First-principles data

r2SCAN meta-GGA predicts that BaSrH$_2$Se (Cmcm) has an E$_{form}$ of -1.31 eV atom⁻¹. r2SCAN meta-GGA predicts that CuGaSeS (I2$_1$2$_1$2$_1$) has an E$_{form}$ of -0.64 eV atom⁻¹. r2SCAN meta-GGA gives Sr$_2$Ag$_2$Sn (P4/mbm) an E$_{form}$ of -0.39 eV atom⁻¹. r2SCAN meta-GGA predicts that LaAuSi$_3$ (I4mm) has an E$_{form}$ of -0.50 eV atom⁻¹. r2SCAN meta-GGA gives Ce$_2$NiGa$_{12}$ (P4/nbm) an E$_{form}$ of -0.45 eV atom⁻¹. r2SCAN meta-GGA predicts that NaAcRuH₆ (P3m1, trigonal) has an E$_{form}$ of -0.51 eV atom⁻¹. r2SCAN meta-GGA predicts that Mg$_4$NiPd$_2$ (R$\bar{3}$m) has an E$_{form}$ of -0.40 eV atom⁻¹. r2SCAN meta-GGA predicts that LaAuZn$_{11}$ (C2/m) has an E$_{form}$ of -0.25 eV atom⁻¹. r2SCAN meta-GGA gives Ba$_2$Pd$_3$P (Pmm2) an E$_{form}$ of -0.78 eV atom⁻¹. r2SCAN meta-GGA predicts that YbMgCdP$_2$ (P3m1) has an E$_{form}$ of -0.94 eV atom⁻¹. r2SCAN meta-GGA predicts that Ta$_4$AuGaC$_2$ (P$\bar{6}$m2) has an E$_{form}$ of -0.54 eV atom⁻¹. When Ce2O3 (P-3m1) is measured, the formation enthalpy is -1796.2 kJ/mol (298 K). r²SCAN+U predicts that C-type Ce$_2$O$_3$ has an E$_{form}$ of -3.79 eV atom⁻¹. r2SCAN meta-GGA gives La2MgRh3Sb4 (P-4m2) an E$_{form}$ of -0.91 eV atom⁻¹. r²SCAN+U+rVV10 predicts that LiMnInCl$_4$ (P2$_1$/m) has an E$_{form}$ of -1.49 eV atom⁻¹. r2SCAN meta-GGA gives ScPd$_2$Al (P4/mmm) an E$_{form}$ of -0.89 eV atom⁻¹. r2SCAN meta-GGA predicts that Gd$_4$Hf$_3$O$_{12}$ (P$\bar{1}$) has an E$_{form}$ of -3.78 eV atom⁻¹. r2SCAN meta-GGA gives YCu$_3$ (Pmmn) an E$_{form}$ of -0.17 eV atom⁻¹. r2SCAN meta-GGA predicts that Ti3Cr8Al (R3m) has an E$_{form}$ of 0.10 eV atom⁻¹. r2SCAN meta-GGA gives Pb$_5$Zr$_4$TiO$_{15}$ (P1) an E$_{form}$ of -2.67 eV atom⁻¹. r²SCAN+rVV10 predicts that Rb$_2$Li$_2$TiSe$_4$ (P4$_2$/mcm) has an E$_{form}$ of -1.47 eV atom⁻¹. r²SCAN+rVV10 gives C$_{11}$H$_{10}$N$_2$O$_4$ (P$\bar{1}$) an E$_{form}$ of -0.35 eV atom⁻¹. r²SCAN+rVV10 predicts that Cs$_2$ThUS$_6$ (Fm$\bar{3}$m) has an E$_{form}$ of -1.74 eV atom⁻¹. r2SCAN meta-GGA gives BaAuAl3 (Cmcm) an E$_{form}$ of -0.50 eV atom⁻¹. r2SCAN meta-GGA predicts that CaPbMo$_2$O$_8$ (P$\bar{3}$m1) has an E$_{form}$ of -2.28 eV atom⁻¹.